an isolated pair of neutral F and Re atoms, lowest electronic state found, spin-unrestricted | scalar-relativistic ωB97M-V (remark: unlike r2SCAN's) | 2M_S at R = 1.4 Å: 4
an isolated pair of neutral Ir and Hg atoms, lowest electronic state found, spin-unrestricted | scalar-relativistic r2SCAN | 2M_S at R = 1.1 Å: 1 | 2M_S at R = 1.3 Å: 1 | 2M_S at R = 1.4 Å: 1 | 2M_S at R = 1.5 Å: 1 | 2M_S at R = 1.6 Å: 1 | 2M_S at R = 1.8 Å: 1
splitting of surface-bound MoO2(NH)Br into surface-bound MoO2NBr and one hydrogen adatom on the (001) face of beta-Mo2N terminated by molybdenum and nitrogen | RPBE//rev-vdW-DF2 (remark: the program warned about an electronic state) | activation barrier relative to the adsorbed reactant: 1.61 eV
initially bare rutile TiO2(110), after adsorbing 7.8 HBr per nm², reaction HBr(g) → HBr(surface, split or whole), 1.15 nm² cell | HSE06//r2SCAN+rVV10 (remark: not checked against measurements; sensitive to the slab's thickness) | mean reaction energy between zero coverage and this coverage: -0.49 eV | mean ΔE_rxn from 5.2 nm⁻² up to this coverage: -0.56 eV
reduced-density amorphous InGaZnO4 (ρ = 5.24 g cm⁻³), O atom (bonded to 2 In and 2 Zn at 1.92 to 2.16 Å), defect-free, quenched sample 2 | HSE06 on r2SCAN geometries (remark: such values missed their lab check; a learned potential made the glass) | NQCC C_Q for ¹⁷O: 2.30 MHz
amorphous gallium zinc oxide with an atomic Ga:Zn ratio of 1:1, H atom (neighbours Ga at 1.61 Å (which has 3 O), Zn at 1.86 Å (3 O); nearest O at 2.63 and 2.66 Å) at an O vacancy holding one H (charge 0; as H on metal; the missing O was bonded to 2 Ga and 2 Zn; nearest metals Ga at 1.8 Å, Ga at 1.8 Å, Zn at 2.3 Å, Zn at 2.3 Å and Zn at 3.5 Å) | HSE06 on r2SCAN geometries (remark: not checked against measurements; a learned potential made the glass; this form is never the stable one in HSE06) | ¹H a_iso: 71.1 MHz | principal hyperfine parameter Aii of ¹H (smallest in magnitude): 66.3 MHz | intermediate-magnitude principal value of the ¹H hyperfine tensor: 67.8 MHz | ¹H HFCC (largest-magnitude principal component): 79.3 MHz
imidazole adsorbed on bare monoclinic WO3(001), coverage 0.92 per nm², intact | r2SCAN+rVV10 | deformation energy of the surface: 0.31 eV | energy cost of distorting the adsorbate from its free geometry to its adsorbed geometry: 0.05 eV | interaction energy of the deformed adsorbate and surface: -2.08 eV | nonlocal dispersion contribution to the adsorption energy: -0.37 eV
sixfold-coordinated site on ScF3(100), reaction Sc* + 3 F* + 2 HCl(g) → Sc vacancy + ScFCl2(g) + 2 HF(g) at a top Sc atom (originally bonded to 6 F), 1.62 nm² cell | RPBE//r2SCAN+rVV10 (remark: r2SCAN+rVV10 missed its lab check on which materials etch; includes a rearrangement of the surface; the vacancy's form may be peculiar to r2SCAN+rVV10) | net reaction energy per atom removed: 4.51 eV
gas-phase reaction SiCl2 → SiCl + Cl | a collision-limit estimate on PBE0-D3(BJ) (remark: not checked against measurements) | upper-limit estimate of log10(k∞ / s⁻¹) at T = 200 °C: -31.3 | upper-limit estimate of log10(k∞ / s⁻¹) at T = 300 °C: -23.0 | upper-limit estimate of log10(k∞ / s⁻¹) at T = 400 °C: -17.2
amorphous SiO2 with 4.1 OH groups/nm², C atom (in a molecule with no bond to the surface; bonded to 2 H, O and C; C-O 1.43 Å, C-C 1.51 Å; one of 2 alike) of intact adsorbed (3-aminopropyl)triethoxysilane, coverage 0.69 per nm² | r2SCAN on r2SCAN+rVV10 geometries (remark: one small patch, and a learned potential made the glass; the surface is metastable, as it has a lower form) | ground-state q_Bader(C): 0.59 e | final-state partial charge on C from Bader analysis, including the charge of the core hole: -0.54 e | ΔN_Bader of the adsorbate (core-hole state minus ground state, overestimates charge transfer): 0.04 | range of initial-state C 1s core-level shifts among like atoms (max − min): 0.28 eV
NbH(g) + e⁻ → Nb⁻(g) + H(g) | CCSD(T)//ωB97X-D3(BJ) (remark: not checked against measurements; an atom's spin-orbit lowering may be too small) | reaction threshold energy from thermochemistry at 0 K: 1.84 eV
rhodium (space group Fm-3m), free-standing (100) slab, 1.33 nm thick,, 7 atomic layers, 300 K, current along [001] | RPBE on rescaled r2SCAN geometries (remark: not checked against measurements) | conductance per unit width in the ballistic limit (Fermi energy shifted by -0.2 eV): 33.2 G₀/nm | conductance per unit width in the ballistic limit (Fermi energy shifted by -0.1 eV): 32.5 G₀/nm | conductance per unit width in the ballistic limit (Fermi energy shifted by +0.1 eV): 32.2 G₀/nm | conductance per unit width in the ballistic limit (Fermi energy shifted by +0.2 eV): 32.6 G₀/nm
the reaction SiI4* → SiI3* + I* on Si-terminated TiSi(210) (axes b < c < a) | r2SCAN+rVV10//rev-vdW-DF2 (remark: the same calculation in rev-vdW-DF2 missed its lab check; it probably has a faster way to split) | ETS relative to the gas-phase reactant: -2.56 eV
reactant complex of the gas-phase silylation Ti(N(CH3)2)4 + SiH4 → Ti(N(CH3)2)3(SiH3) + HN(CH3)2, singlet | ωB97X-D3(BJ) | r(Ti–N) of the scissile bond: 1.90 angstrom | Mayer bond order (MBO) of the Ti–N bond cleaved during the reaction: 0.94 | r(H–Si) of the scissile bond: 1.48 angstrom | Mayer bond order (MBO) of the H–Si bond cleaved during the reaction: 0.94 | Ti–Si distance (bond formed in the reaction): 4.15 angstrom | bond order (Mayer) of the Ti–Si bond formed on going from reactants to products: 0.03
rearranged OH-bearing amorphous Al2O3 surface at an adsorbed HF coverage of 3.6 nm⁻², 1.11 nm² cell | r2SCAN+rVV10 (remark: a rebuilt layer, which a real surface needn't reach; one patch of a glass that a learned potential made) | initial-state mean Bader charge of the surface oxygen atoms that go on to bond 1 added H: -1.58 e | mean QTAIM (Bader) atomic charge of surface O in the modified surface, 1 added H attached: -1.40 e | average initial length of the O–Al back bonds left unbroken by the modification, for surface O atoms that bond to 1 added H: 1.916 angstrom | post-modification average O–Al back-bond distance (unbroken bonds) at surface O sites with 1 added H: 1.928 angstrom
gas-phase reaction InMe(NH2)2 → In(NH2)2 + Me | a collision-limit estimate on ωB97M(2)//PBE0-D3(BJ) (remark: not checked against measurements) | upper-limit estimate of log10(k∞ / s⁻¹) at T = 200 °C: -12.5 | upper-limit estimate of log10(k∞ / s⁻¹) at T = 300 °C: -7.2 | upper-limit estimate of log10(k∞ / s⁻¹) at T = 400 °C: -3.5